When LaAgO2 (R-3m) is calculated with HSE06, the computed band-gap energy is 4.23 eV.